Calculations on Ru<sub>2</sub>CTe (Pmn2<sub>1</sub>, no. 31) (under biaxial strain of +1.6% in the (001) plane) with DFT-PBE yield a longest Te bond length in the first coordination shell of 3.093 Å and an ε<sub>zz</sub> (z normal to the (001) plane) of -2.187 %.

Calculations on FeCoSeTe (Pmm2, no. 25) (under biaxial strain of -0.75% in the (001) plane) with rev-vdW-DF2 yield a longest Te bond length in the first coordination shell of 2.470 Å and an ε<sub>zz</sub> (z normal to the (001) plane) of 0.679 %.